Simulation summary

formula; case; method; remark; result
α-cristobalite SiO2 cut along the (101) plane and hydroxylated to 4.9 Q³ Si–OH groups per nm²; etch step (*O)3Si(SH) + HF(g) + H2O(g) → (*O)3SiF + H2O(g) + H2S(g) (HF replacing SH, with H2O as the proton's relay), simulation box with 1.63 nm² in-plane area; transition-state theory on HSE06-D3(BJ)//r²SCAN+rVV10 with a ωB97M-V cluster correction; r2SCAN+rVV10 missed its lab check on barriers; "decadic logarithm of the barrier-crossing rate constant in s⁻¹ from the adsorbed state at 25 °C -10.9; decadic logarithm of the barrier-crossing rate constant in s⁻¹ from the adsorbed state at 250 °C -1.2; decadic logarithm of the barrier-crossing rate constant in s⁻¹ from the adsorbed state at 600 °C 4.0"
(0001) surface of β-Si3N4 covered with NH2 (6.0 nm⁻²) and NH (6.0 nm⁻²); reaction N-H* + Al(OMe)3 → N-Al(OMe)2* + MeOH (first ligand exchange), simulation box cross-sectional area: 1.50 nm2; transition-state theory on RPBE//r²SCAN+rVV10; "r2SCAN+rVV10 missed its lab check on barriers; a higher saddle may lie on the way; a lower path may exist"; "decadic logarithm of the unimolecular rate constant (s⁻¹) for reaction of the adsorbed complex at 100 °C -17.4; decadic logarithm of the unimolecular rate constant (s⁻¹) for reaction of the adsorbed complex at 200 °C -11.4; decadic logarithm of the unimolecular rate constant (s⁻¹) for reaction of the adsorbed complex at 300 °C -7.5; decadic logarithm of the unimolecular rate constant (s⁻¹) for reaction of the adsorbed complex at 400 °C -4.7"